Within DFT (PBEsol), intermetallic CrRh2Sn (I4/mmm) (uniaxial [110] strain of +2%) is found to have a magnetization M of 0.0 μB/atom. intermetallic Ni7Al (I4/mmm) ((100) plane strained biaxially by +1.5%) was studied in DFT (r2SCAN), where its magnetization M equals 0.5 μB/atom. Within r²SCAN+rVV10, FeAu2Cu (P4/mmm) is found to have a magnetization M of 0.8 μB/atom. Within HISS, LaOsH6 (R-3m) (on the lattice of ThOsH6) is found to have a magnetization M of 0.1 μB/atom. the cobalt palladium platinum nitride CoPdPt2N (P4/mmm) was studied in r²SCAN+SOC, where its magnetization M equals 0.4 μB/atom. the lithium lutetium ruthenium oxide LiLu2RuO6 (P21/c) (uniaxial [010] strain of -0.8%) was studied in DFT (r2SCAN), where its magnetization M equals 0.3 μB/atom. the cerium cobalt phosphide CeCo2P2 (I4/mmm) was studied in PBEsol+SOC, where its magnetization M equals 0.2 μB/atom. Within DFT-LDA, intermetallic MnIr3 (P4/mmm) ((110) plane strained biaxially by +1.5%) (remark: not the ground state) is found to have a magnetization M of 0.0 μB/atom.